DFT-r2SCAN gives a Ga atom (bonded to 4 O; 2.33 Å from the defect) at an O vacancy holding two H (charge +2; as one H on metal and a hydroxyl; the missing O was bonded to 1 Ga and 3 Zn; nearest metals Zn at 1.9 Å, Zn at 2.0 Å, Zn at 2.3 Å, Ga at 3.1 Å and Zn at 3.4 Å) in amorphous In-Ga-Zn oxide (In:Ga:Zn = 2:1:3) (remark: such values missed their lab check; a learned potential made the glass) a quadrupole coupling C_Q of ⁷¹Ga of -19.6 MHz and a field-gradient asymmetry η of 0.50.

DFT-r2SCAN predicts that a Ga atom (neighbours O at 1.86, 1.89, 1.93, 2.00 and 2.01 Å; nearest metal Ga at 2.76 Å; 3.6 Å from the defect) at an O vacancy (charge +2; the missing O was bonded to 3 Ga; nearest metals Ga at 1.6 Å, Ga at 2.0 Å, Ga at 2.1 Å, Ga at 3.6 Å and Ga at 3.6 Å) in a-Ga2O3 (remark: such values missed their lab check; a learned potential made the glass; includes a lasting rearrangement of the glass) has a quadrupole coupling C_Q of ⁷¹Ga of 10.2 MHz and a field-gradient asymmetry η of 0.45.

HSE06 on r²SCAN geometries gives a Ga atom (bonded to 4 O; 3.89 Å from the defect) at an O vacancy holding two H (charge 0; as two H on metals; the missing O was bonded to 2 Ga and 1 Zn; nearest metals Ga at 1.7 Å, Zn at 1.8 Å, Ga at 2.1 Å, Ga at 3.0 Å and Ga at 3.3 Å) in amorphous Ga-Zn oxide (Ga:Zn = 2:1) (remark: such values missed their lab check; a learned potential made the glass) a quadrupole coupling C_Q of ⁷¹Ga of 9.7 MHz.

HSE06 on r²SCAN geometries predicts that a Ga atom (bonded to 4 O; 3.25 Å from the defect) at interstitial H (charge -1; as a hydroxyl; nearest metals Ga at 2.5 Å, Zn at 2.6 Å, Ga at 2.7 Å, Zn at 2.8 Å and Ga at 3.0 Å) in a-GaZnO (Ga:Zn = 5:1) (remark: such values missed their lab check; a learned potential made the glass; metals trap two of the electrons) has a quadrupole coupling C_Q of ⁷¹Ga of 13.3 MHz.

HSE06 on r²SCAN geometries predicts that a Ga atom (neighbours O at 1.81, 1.82 and 1.88 Å; H at 1.60 Å; nearest metal Ga at 3.14 Å; 1.6 Å from the defect) at interstitial H (charge -1; as H on metal; nearest metals Ga at 1.6 Å, Zn at 1.7 Å, Zn at 2.7 Å, Ga at 2.7 Å and Ga at 3.2 Å) in a-GaZnO (Ga:Zn = 1:1) (remark: such values missed their lab check; a learned potential made the glass; usually not the lowest form at this charge; includes a lasting rearrangement of the glass; the sign means little, as η is near 1) has a quadrupole coupling C_Q of ⁷¹Ga of 13.6 MHz and a field-gradient asymmetry η of 0.99.

DFT-r2SCAN predicts that a Ga atom (bonded to 4 O; 3.48 Å from the defect) at an O vacancy holding one H (charge -1; as H on metal; the missing O was bonded to 3 In and 1 Ga; nearest metals In at 1.9 Å, Ga at 2.1 Å, In at 2.1 Å, In at 2.6 Å and In at 3.3 Å) in a-InGaO (In:Ga = 2:1) (remark: such values missed their lab check; a learned potential made the glass; the structure isn't a minimum in HSE06; it may ionize in a larger cell; metals trap two of the electrons, and in HSE06 such forms are almost never as stable as charge +1) has a quadrupole coupling C_Q of ⁷¹Ga of 14.8 MHz and a field-gradient asymmetry η of 0.81.

DFT-r2SCAN gives a Ga atom (with a share of the trapped electrons; neighbours O at 1.94, 1.95, 1.99 and 2.14 Å; nearest metal Ga at 2.44 Å; 1.71 Å from the defect) at an O vacancy with one H 3.0 Å away (charge -1; as H on metal; the missing O was bonded to 3 Ga; the metals nearest to the vacant site are Ga at 1.4 Å, Ga at 1.7 Å, Ga at 2.2 Å, Ga at 3.5 Å and Ga at 3.5 Å) in a-InGaO (In:Ga = 1:5) (remark: such values missed their lab check; a learned potential made the glass; metals trap two of the electrons, and in HSE06 such forms are almost never as stable as charge +1; includes a lasting rearrangement of the glass) a quadrupole coupling C_Q of ⁷¹Ga of -22.8 MHz and a field-gradient asymmetry η of 0.84.

HSE06 on r²SCAN geometries gives a Ga atom (bonded to 5 O at 1.87 to 2.01 Å) in a-InGaZnO (In:Ga:Zn = 3:2:1) (pristine structure from quench run 8) (remark: such values missed their lab check; a learned potential made the glass) a quadrupole coupling C_Q of ⁷¹Ga of -7.9 MHz.

LAK on r²SCAN geometries gives a Ga atom (bonded to 4 O; 3.31 Å from the defect) at interstitial H (charge -1; as H on metal; nearest metals In at 1.8 Å, In at 1.9 Å, Ga at 2.6 Å, Ga at 3.0 Å and Ga at 3.1 Å) in a-InGaO (In:Ga = 1:2) (remark: such values missed their lab check; a learned potential made the glass; usually not the lowest form at this charge; includes a lasting rearrangement of the glass) a quadrupole coupling C_Q of ⁷¹Ga of 15.6 MHz.

DFT-r2SCAN predicts that a Ga atom (neighbours O at 1.82, 1.82, 1.84 and 1.93 Å; nearest metal Zn at 2.82 Å; 3.68 Å from the defect) at an O vacancy (charge +2; the missing O was bonded to 1 In, 1 Ga and 2 Zn; nearest metals Ga at 2.0 Å, Zn at 2.1 Å, Zn at 2.5 Å, In at 2.7 Å and Ga at 3.5 Å) in a-InGaZnO (In:Ga:Zn = 1:3:2) (remark: such values missed their lab check; a learned potential made the glass; includes a lasting rearrangement of the glass; the sign means little, as η is near 1) has a quadrupole coupling C_Q of ⁷¹Ga of 13.1 MHz and a field-gradient asymmetry η of 0.93.

HSE06 on r²SCAN geometries predicts that a Ga atom (bonded to 4 O; 3.78 Å from the defect) at an O vacancy (charge 0; the missing O was bonded to 2 Ga and 1 Zn; nearest metals Zn at 1.3 Å, Ga at 1.5 Å, Ga at 2.9 Å, Ga at 3.2 Å and Ga at 3.3 Å) in a-InGaZnO (In:Ga:Zn = 1:4:1) (remark: such values missed their lab check; a learned potential made the glass) has a quadrupole coupling C_Q of ⁷¹Ga of 21.6 MHz.

HSE06 on r²SCAN geometries predicts that a Ga atom (bonded to 5 O; 3.54 Å from the defect) at an O vacancy holding one H (charge +1; as H on metal; the missing O was bonded to 1 In, 2 Ga and 1 Zn; nearest metals Ga at 2.0 Å, Zn at 2.1 Å, In at 2.3 Å, Ga at 2.4 Å and Ga at 3.4 Å) in a-InGaZnO (In:Ga:Zn = 2:3:1) (remark: such values missed their lab check; a learned potential made the glass; includes a lasting rearrangement of the glass) has a quadrupole coupling C_Q of ⁷¹Ga of -7.4 MHz.

HSE06 on r²SCAN geometries gives a Ga atom (bonded to 4 O; to 5 O without the defect; 2.41 Å from the defect) at an O vacancy (charge 0; the missing O was bonded to 3 In and 1 Ga; nearest metals In at 1.6 Å, In at 2.0 Å, Ga at 2.4 Å, In at 2.4 Å and In at 3.7 Å) in a-InGaO (In:Ga = 1:1) (remark: such values missed their lab check; a learned potential made the glass) a quadrupole coupling C_Q of ⁷¹Ga of 27.5 MHz.

DFT-r2SCAN predicts that a Ga atom (bonded to 4 O; 3.86 Å from the defect) at an O vacancy holding two H (charge +2; as one H on metal and a hydroxyl; the missing O was bonded to 2 In and 2 Zn; nearest metals Zn at 1.9 Å, In at 2.2 Å, In at 2.5 Å, Zn at 2.6 Å and Ga at 3.3 Å) in a-InGaZnO (In:Ga:Zn = 1:1:2) (remark: such values missed their lab check; a learned potential made the glass) has a quadrupole coupling C_Q of ⁷¹Ga of -6.4 MHz and a field-gradient asymmetry η of 0.40.

LAK on r²SCAN geometries predicts that a Ga atom (bonded to 4 O; 3.21 Å from the defect) at an O vacancy (charge +2; the missing O was bonded to 1 In, 1 Ga and 1 Zn; nearest metals Zn at 2.5 Å, In at 2.8 Å, Ga at 2.9 Å, Ga at 3.2 Å and Zn at 3.3 Å) in a-InGaZnO (In:Ga:Zn = 1:2:1) (remark: such values missed their lab check; a learned potential made the glass) has a quadrupole coupling C_Q of ⁷¹Ga of 12.8 MHz.

DFT-r2SCAN gives a Ga atom (bonded to 4 O at 1.82 to 1.91 Å) in a-InGaZnO (In:Ga:Zn = 1:3:6) (pristine structure from quench run 8) (remark: such values missed their lab check; a learned potential made the glass) a quadrupole coupling C_Q of ⁷¹Ga of 16.0 MHz and a field-gradient asymmetry η of 0.37.

DFT-r2SCAN predicts that a Ga atom (with a share of the trapped electrons; neighbours O at 1.89, 1.93 and 1.96 Å; nearest metal Ga at 2.52 Å; 1.64 Å from the defect) at an O vacancy with one H 2.8 Å away (charge -1; as H on metal; the missing O was bonded to 3 Ga; the metals nearest to the vacant site are Ga at 1.5 Å, Ga at 1.6 Å, Ga at 2.5 Å, Zn at 3.3 Å and Zn at 3.7 Å) in a-GaZnO (Ga:Zn = 1:2) (remark: such values missed their lab check; a learned potential made the glass; metals trap two of the electrons, and in HSE06 such forms are almost never as stable as charge +1; the sign means little, as η is near 1) has a quadrupole coupling C_Q of ⁷¹Ga of 21.5 MHz and a field-gradient asymmetry η of 0.99.